DFT results

| crystal | symmetry | case | theory | remark | result |
|---|---|---|---|---|---|
| AlSb | F-43m | recoiling Al atom, bonded to 4 Sb, 144-atom cell at 0 K, kicked along [-1 1 0.2], 43° from pointing at a bonded neighbour, on a line that passes 0.6 Å from the Al atom 4.3 Å ahead, one trajectory after a recoil of 9.95 eV | RPBE on r²SCAN geometries | not checked against measurements | E_stored (relaxed defect configuration) 3.88 eV |
| a single Rh adatom on Al(100) | - | - | GGA-PBEsol | the same calculation in r2SCAN+rVV10 missed its lab check on barriers; the adatom is metastable, as it's lower once it enters or rearranges the surface; it may sink or react before it hops; the adatom is partly embedded, or the surface buckles under it | hopping barrier along the easiest diffusion direction 0.369 eV |
| amorphous In-Ga-Zn oxide (In:Ga:Zn = 1:4:1) | - | O atom (bonded to 1 In and 2 Ga; 3.57 Å from the defect) at an O vacancy (charge +2; the missing O was bonded to 1 In and 2 Ga; nearest metals Ga at 2.1 Å, In at 2.1 Å, Ga at 2.6 Å, Ga at 3.0 Å and In at 3.5 Å) | LAK on r²SCAN geometries | such values missed their lab check; a learned potential made the glass | ¹⁷O quadrupolar coupling constant C_Q 4.21 MHz |
| an extra Ni atom in amorphous GeSe | - | mean over cells' lowest sites | r²SCAN | not checked against measurements; a learned potential made the glass | E(1-/0) - E_VBM 0.80 eV |
| TaC | Fm-3m | in tension along [111], other stresses relaxed | r²SCAN | past the first instability in r2SCAN | transverse strain along [1-10] at 12.5% tensile strain -2.7 %; transverse strain along [1-10] at 15% tensile strain -3.0 %; transverse strain along [1-10] at 17.5% tensile strain -3.4 %; transverse strain along [1-10] at 20% tensile strain -3.8 %; transverse strain along [1-10] at 22.5% tensile strain -4.2 %; transverse strain along [1-10] at 25% tensile strain -4.5 % |
| short-circuited Pt(110)/ZrO2(100)/Pt(110) capacitor with a tetragonal (P42/nmc) film | - | d = 8 cation planes, strain-clamped to the polar phase, pseudocubic (pc) setting, in-plane 4-fold axis along the polar phase's long axis, fcc Pt coherently strained to it, sharp single-domain model | PBEsol on r²SCAN+rVV10 geometries | not checked against measurements; the electrode is strained by up to 5.3%; an electrode reconstructed | through-thickness electric field in the film (absolute value) 0.2 MV/cm |
| perovskite SrZrO3 with 1 In for Zr and 1 interstitial H in 8 formula units | - | lowest arrangement found, stress-free, space group P1, pseudocubic axes a ≤ b ≤ c | GGA-PBEsol | the same calculation in PBEsol on the r2SCAN+rVV10 structure missed its lab check | aa component of the electronic dielectric tensor 4.59; relative permittivity at optical frequencies for E ∥ b 4.58; ε_∞ along c 4.52 |
| β-gallium(III) oxide | No. 12 | Cl–Li defect pair (ClO–LiGa), charge +1, spin 1, on the Ga site with 4 O at a mean 1.84 Å and the O site with 3 Ga at a mean 1.91 Å, about Cs symmetry, nucleus: O with 1 Li at 1.84 Å and 2 Ga at 1.89 to 1.99 Å, with the most spin, mean of 2 alike | HSE | - | PAW-sphere p spin population of the atom 0.639 electrons |
| wurtzite Al0.75Sc0.25N co-doped with Mg (2.08% of cation sites) and Si (2.08% of cation sites) | - | zero stress, one Al34Sc12SiMgN48 SQS supercell, best unconstrained minimum-energy path found for switching 48 f.u. | HSE06 on r²SCAN+rVV10 geometries | not checked against measurements | polarization switching barrier 71.7 meV per formula unit |
| clean (0001) surface of ruthenium | - | band of the Ru-F stretch of F bonded to Ru and W (mixed with the Ru-W stretch of W bonded to four F and three Ru; one mode per cell) at the reacting site before the step WF4* → WF3* + F* (earlier: WF6 dissociates at its bond to F, then the fragment gives F to the face), 1.0 nm² supercell | GGA-PBEsol | - | average length of the stretching bonds 2.201 Å |
| a-InGaO (In:Ga = 1:1) | - | O atom (neighbours Ga at 1.97 Å (which has 5 O), In at 2.08 Å (5 O), In at 2.14 Å (5 O), In at 2.33 Å (7 O); 3.69 Å from the defect) at interstitial H (charge -1; as H on metal; nearest metals Ga at 1.8 Å, In at 1.9 Å, In at 3.0 Å, In at 3.6 Å and In at 3.7 Å) | LAK on r²SCAN geometries | such values missed their lab check; a learned potential made the glass; usually not the lowest form at this charge; includes a lasting rearrangement of the glass | ¹⁷O quadrupolar coupling constant C_Q 2.66 MHz; EFG tensor asymmetry 0.62 |
| the reaction Ti(CH3CH(CH3)O)4(g) → Ti(s) + 3 CH3C(CH3)O(g) + CH3CH2CH3(g) + H2O(g) | - | - | rev-vdW-DF2 | this method missed its lab check, putting depositions too far uphill | reaction energy (electronic) 5.70 eV; ΔG at 200 °C with each gas at 1 bar 2.18 eV; ΔG at 300 °C with each gas at 1 bar 1.51 eV; ΔG at 400 °C with each gas at 1 bar 0.86 eV |
| HfZrO4 | Pc | S on O's site, on the O site with 2 Hf + 1 Zr neighbours at a mean 2.11 Å, net spin 1 μB at charge +3 and 0 μB at charge +2, in a metastable form at charge +2 | r²SCAN | one charge is never the lowest (negative U); this method missed its lab check | E(2+/3+) - E_VBM 0.15 eV; E_CBM - E(2+/3+) 4.32 eV |
| wurtzite Al0.67Sc0.33N(0001) film sandwiched between two W(110) electrodes under short-circuit boundary conditions | - | 8 cation planes thick, ordered alloy with zigzag chains of the rarer cation, bcc W strained to fit the film, abrupt single-domain model, with 1/3 N added for each outermost cation at its top interface, polarized toward the top interface | LDA on r²SCAN+rVV10 geometries | the same calculation in HSE06 missed its lab check | electron barrier Φ_e at the interface with negative bound polarization charge 0.70 eV; E_C − E_F at the interface that the polarisation points towards 1.27 eV; depth of the valence-band maximum below the electrode Fermi level (P away from the interface) 2.11 eV; hole barrier height for polarization directed toward the interface 1.54 eV |
| LaF3(0001) | - | ligand transfer F* + AlCl(CH3)2 → Cl* + AlF(CH3)2, which hands Cl to a top La atom (originally bonded to 9 F; already with 1 Cl in place of as many F), surface unit cell of 1.33 nm² | rev-vdW-DF2//r²SCAN+rVV10 | not checked against measurements | energy of adsorption before the reaction step (negative if bound) -1.57 eV |
| F-modified a-HfO2 (O → 2 F, 10.0 per nm²), initially bare | - | recoil ejection of HfF from the surface, single trajectory, E_recoil = 18.36 eV, HfF with its bridging ligands kicked collectively along the outward normal, 3 Hf–O + 2 Hf–F + 1 F–Hf bonds to the surface, Hf depth 3.39 Å below the top atom, cell area 1.19 nm², 0 K, leaving fragment = kicked atoms + ligands still attached − any lost | r²SCAN molecular dynamics | may be off, as the trajectory didn't conserve energy well; a learned potential made the glass | perpendicular kinetic energy of the ejecting fragment, t = 13.82 fs 16.14 eV; perpendicular kinetic energy of the ejecting fragment, t = 25.42 fs 12.93 eV; perpendicular kinetic energy of the ejecting fragment, t = 41.31 fs 9.14 eV; perpendicular kinetic energy of the ejecting fragment, t = 60.59 fs 6.52 eV; perpendicular kinetic energy of the ejecting fragment, t = 80.94 fs 5.97 eV; perpendicular kinetic energy of the ejecting fragment, t = 102.47 fs 4.18 eV |